Computed values

(110)-oriented ZnF2 surface, ligand transfer F* + GaCl3 → Cl* + GaFCl2, which hands Cl to a top Zn atom (originally bonded to 5 F), 1.65 nm² supercell by HSE06-D3(BJ)//r2SCAN+rVV10 (remark: r2SCAN+rVV10 missed its lab check on barriers; no saddle was found) → activation barrier (from the adsorbed state) 2.04 eV
otherwise H-passivated Ge(001)-2×1 surface, reaction SiH2Cl* + H* → SiH2* + HCl(g) (elimination from an adsorbed fragment; the group's Cl leaves with the other site's H) at the two atoms of one dimer (Ge-SiH2Cl and Ge-H), 2.56 nm² supercell by rev-vdW-DF2//r2SCAN+rVV10 (remark: not checked against measurements; a lower path may exist) → activation barrier (from the start of the path) 2.34 eV
fluorine-terminated silicon (110) with one Si-F bond per top-layer atom, etch step (*Si)(*SiF)2SiF + HCl(g) → (*Si)(*SiF)SiClF + *SiHF (HCl breaking the Si-Si chain bond), cell area 1.25 nm² by rev-vdW-DF2//r2SCAN+rVV10 (remark: r2SCAN+rVV10 missed its lab check on barriers) → activation barrier (from the adsorbed state) 1.76 eV, transition-state energy (relative to the separated reactants) 1.56 eV, reverse barrier 1.35 eV, overall barrier (largest rise from any state to a later one) 1.76 eV
(-111) surface of β-ZrF4, ligand transfer F* + GaCl3 → Cl* + GaFCl2, which hands Cl to a top Zr atom (originally bonded to 6 F), 1.80 nm² supercell by HSE06-D3(BJ)//r2SCAN+rVV10 (remark: r2SCAN+rVV10 missed its lab check on barriers; a higher saddle may lie on the way; a lower path may exist; the barrier may be largely the molecule's release from another site) → activation barrier (from the adsorbed state) 0.72 eV, transition-state energy (relative to the separated reactants) -0.41 eV, reverse barrier (from the adsorbed products) 0.11 eV, overall barrier (largest rise from any state to a later one, desorption included) 1.75 eV